First-principles data

Compound & Space group & System & Method & Remark & Result \\
\hline
M-phase (P21/c) HfO$_{2}$ ($\bar{1}$11) film with 3 layers of metal ions and vacuum on both sides & - & bare & r2SCAN on r2SCAN+rVV10 geometries & not checked against measurements & surface energy per unit area (mean of both faces) 1.26 J m-2; ΔE vs. bulk monoclinic (P21/c) 573.1 meV per cation; abs(E$_{vac}$(top face) − E$_{vac}$(bottom face)) 0.00 eV \\
M-phase (P21/c) ZrO$_{2}$ (100) film with 6 layers of metal ions and vacuum on both sides & - & at +1.5% biaxial strain, bare & LDA on r2SCAN+rVV10 geometries & not checked against measurements & surface energy per unit area (mean of both faces, relative to the equally strained crystal) 1.76 J m-2; E$_{rel}$ (ref. bulk m-phase, P21/c, at zero strain) 562.2 meV per cation; energy of the bulk counterpart under the same strain above the strain-free bulk P21/c phase 40.0 meV per cation; abs(E$_{vac}$(top face) − E$_{vac}$(bottom face)) 0.00 eV \\
Al3Ta & I4/mmm & (211) surface, outer planes as cut: Ta/Al/Al/Al at depths of 0.0/0.4/0.8/1.3 Å, axes: 3.8 × 3.8 × 8.6 Å & optB88-vdW//rev-vdW-DF2 & not checked against measurements & surface energy per unit area (at mid-range chemical potentials) 2.58 J m-2 \\
6-cation-layer brookite TiO$_{2}$(001) slab in vacuum & - & indexed on a 9.2 × 5.4 × 5.1 Å cell, with 1 H2O taken up on each face per 50 Å² cell & r2SCAN on r2SCAN+rVV10 geometries & the same calculation in r2SCAN+rVV10 missed its lab check & surface energy per unit area (mean of both faces, relative to the crystal and free H2O at 0 K) 0.73 J m-2; energy of adsorption on the initially bare film, per H$_{2}$O (negative when energetically favoured) -1.296 eV \\
freestanding (111)-oriented Hf$_{0.5}$Zr$_{0.5}$O$_{2}$ thin film 4 cation layers thick, cut from the ferroelectric orthorhombic Pca2_1 phase & - & polar axis c, Hf and Zr in alternate planes, 1×2 cell, with 1 × (O²⁻ added on the positive face and O²⁻ taken off on the negative face) per 91 Å² cell & r2SCAN+rVV10 & not checked against measurements & surface energy per unit area (mean of both faces) 1.60 J m-2; ΔE vs. bulk monoclinic (P21/c) 605.4 meV per cation; bulk energy of the parent phase with respect to monoclinic P21/c bulk 38.7 meV per cation; formation energy per surface charge pair, referenced to the bare film (negative values are favorable) -0.333 eV; vacuum level step across the film (positive-polarization side minus negative-polarization side) 0.18 eV; shift in bulk-based ionization potential from the bare-slab value (averaged over both surfaces) -0.07 eV \\
a free-standing (10-10) film of 6 cation layers cut from wurtzite (P63mc) ZnO & - & 2×1 cell, with 1 × (O replaced by 2 F) on each face per 34 Å² cell & r2SCAN+rVV10 & not checked against measurements & surface energy per unit area (mean of both faces, relative to the crystal and free HF and H2O at 0 K) 0.48 J m-2; energy relative to the bulk wurtzite (P63mc) phase and free HF and H2O at 0 K 83.6 meV per cation; ΔE per O → 2 F exchange vs. the bare slab (HF in, H$_{2}$O out, negative if favorable) -1.707 eV; abs(E$_{vac}$(top face) − E$_{vac}$(bottom face)) 0.01 eV; shift in bulk-based ionization potential from the bare-slab value (averaged over both surfaces) 0.80 eV \\